crystal & case & theory & remark & result \\
\hline
surface reaction CH$_{3}$CH$_{2}$I(ads) → CH$_{3}$CHI(ads) + H(ads) on Cp-covered Mo(110) (2.3 Cp nm⁻²) & simulation cell of 1.75 nm² in the surface plane & optB88-vdW//rev-vdW-DF2 & the same calculation in rev-vdW-DF2 missed its lab check on clean surfaces' barriers; the clean surface's value is doubtful; only an estimate, as no saddle converged; a reactant or product has no intact minimum; the clean surface's cell may differ in width; further bonds break past the saddle & ΔΔE_TS (covered − clean, each vs. gas phase) 0.02 eV \\
amorphous indium gallium zinc oxide with an atomic ratio of In:Ga:Zn = 1:3:2 & O atom (bonded to 1 In, 1 Ga and 2 Zn; 3.02 Å from the defect) at interstitial H (charge -1; as a hydroxyl; nearest metals Ga at 2.4 Å, Ga at 2.7 Å, Ga at 2.7 Å, In at 2.7 Å and In at 2.8 Å) & LAK on r²SCAN geometries & such values missed their lab check; a learned potential made the glass; metals trap two of the electrons, and in HSE06 such forms are almost never as stable as charge +1 & ¹⁷O quadrupolar coupling constant C_Q 2.89 MHz \\